1. monoclinic ZrVSe4 (P21, No. 4): AM05 N(E) within ~0.4 eV of EF 0.433 states/eV per atom, spin polarization ratio near the Fermi energy 65.02 %, largest atomic spin magnetic moment 1.158 Bohr magnetons
2. hexagonal MgFe6P4 (P-6m2, No. 187), As-on-P substitution (6-fold site), 1 in 12: r2SCAN N(E) within ~0.4 eV of EF 0.874 states/eV per atom
3. tetragonal W2B (I4/mcm, No. 140), Bi-on-W substitution, 1 in 16: vdW-DF3-opt1 N(E) within ~0.4 eV of EF 0.518 states/eV per atom
4. monoclinic Zr2WMoS8 (Pm, No. 6), Nb-on-Zr substitution (site 2 of 2), 1 in 8: HSE06+D3(BJ) N(E) within ~0.4 eV of EF 0.316 states/eV per atom
5. hexagonal Ta2N (P-31m, No. 162), Se-on-N substitution (site 2 of 2), 1 in 9: HSE06 N(E) within ~0.4 eV of EF 0.322 states/eV per atom
6. Rh3Mg2In (P4/mmm): MS1 N(E) within ~0.4 eV of EF 0.409 states/eV per atom
7. tetragonal Sc4AgZn (P4/mmm, No. 123), Al-on-Zn substitution, 1 in 4: r2SCAN N(E) within ~0.4 eV of EF 1.247 states/eV per atom
8. monoclinic Y2Ni2Sn (P2/m, No. 10): r2SCAN N(E) within ~0.4 eV of EF 0.652 states/eV per atom